[r2SCAN-D4/SMD//B3LYP-D4] aqueous-phase Si–N bond cleavage by H2O in the silicon nitride model cluster Si(NH2)2F-NHSiH3, 3 additional explicit water molecules, pure water, associative mechanism (remark: this method missed its lab check; the vibrations don't confirm a saddle): free-energy difference at 25 °C (fifth transition state, with Si–N cleavage, minus separated reactants) = 10.7 kJ/mol
[ωB97M-V/SMD//B3LYP-D4] acid hydrolysis of the Si–N bond in the silicon nitride cluster model Si(NH2)3-NHSiH3 by H3O⁺ in aqueous solution, extra explicit waters: 3, etchant: 1 M, mechanism: associative (remark: this method missed its lab check; in ωB97M-V/SMD it lies below a neighboring minimum, so is no barrier from that side): Gibbs free energy of TS5 (H transfer) relative to the separated reactants at 25 °C = -54.2 kJ/mol
[LC-ωPBE-D3(BJ)/SMD//B3LYP-D4] aqueous germanium–germanium bond oxidation in the GeF3–GeH3 cluster model of Ge with HO2⁻ as the oxidant, 1 M etchant, +3 explicit H2O, multi-step oxidation (remark: this method missed its lab check; the vibrations don't confirm a saddle): Gibbs energy of the fifth transition state relative to the separated reactants (Ge-O forms and Ge-O breaks, 25 °C) = 28.3 kJ/mol
[PBE0-D3(BJ)/SMD//B3LYP-D4] attack of HF(aq) that breaks the Si–N bond of Si(NH2)2F-NHSiH3 (a cluster representing silicon nitride), extra explicit waters: 2, etchant: 1 M, mechanism: associative (remark: this method missed its lab check; the vibrations don't confirm a saddle): free-energy difference at 25 °C (fifth transition state, with Si–N cleavage, minus separated reactants) = -27.2 kJ/mol
[PBE0-D3(BJ)/SMD//B3LYP-D4] Si–O bond cleavage in Si(OH)F2-OSiH3 (a cluster model of SiO2) by F⁻ in aqueous solution, extra explicit waters: 6, etchant: 1 M, mechanism: associative (remark: this method missed its lab check): free-energy difference at 25 °C (fifth transition state, with Si–O cleavage, minus separated reactants) = 30.0 kJ/mol, free energy of the product complex with respect to the isolated reactants at 25 °C = -10.2 kJ/mol
[LC-ωPBE-D3(BJ)/SMD//B3LYP-D4] aqueous-phase F⁻ attack that cleaves the Si–N bond of the SiN_x model cluster Si(NH2)F2-NHSiH3, extra explicit waters: 3, etchant: 1 M, mechanism: associative (remark: this method missed its lab check; in ωB97M-V/SMD it lies below a neighboring minimum, so is no barrier from that side): Gibbs free energy of TS5 (H transfer) relative to the separated reactants at 25 °C = 6.7 kJ/mol
[PBE0-D3(BJ)/SMD//B3LYP-D4] wet-etch step in which HCl in water breaks the Ge-O bond of GeF3-OSiH3 (cluster model of the oxide formed on SiGe), 1 M pre-complexed etchant, +3 explicit H2O, associative route (remark: this method missed its lab check): free-energy difference at 25 °C (fifth transition state, with Ge–O cleavage, minus separated reactants) = 2.4 kJ/mol, free energy of the product complex with respect to the isolated reactants at 25 °C = -23.4 kJ/mol
[ωB97M-V/SMD//B3LYP-D4] wet-etch step in which HF in water breaks the Ge-O bond of GeF3-OSiH3 (cluster model of the oxide formed on SiGe), extra explicit waters: 3, etchant: 1 M, mechanism: associative (remark: this method missed its lab check): free-energy difference at 25 °C (fifth transition state, with Ge–O cleavage, minus separated reactants) = -6.8 kJ/mol, free energy of the product complex with respect to the isolated reactants at 25 °C = -50.4 kJ/mol